DFT results

[dielectric-dependent range-separated hybrid r²SCAN] substitutional vanadium (V on Mo) in free-standing 1L 2H-MoS2: q at E_F = E_VBM + E_g/2 = -1 e, most positive stable charge state = 1 e, q_min (stable charge states) = -1 e
[dielectric-dependent range-separated hybrid r²SCAN] SH-for-Se substitution in a suspended 2H-WSe2 monolayer: q at E_F = E_VBM + E_g/2 = 1 e, most positive stable charge state = 1 e, q_min (stable charge states) = -1 e